Calculated properties

Task: estimate the r²SCAN result for Cu2InScO4 [P2/m].
Answer: calculated density 5.504 g/cm³, mean distance to the closest neighbouring atom 1.906 angstrom, a-axis length 5.665 angstrom, unit-cell edge length b 3.261 angstrom, unit-cell parameter c 6.021 angstrom and conventional unit cell angle β 107.9 deg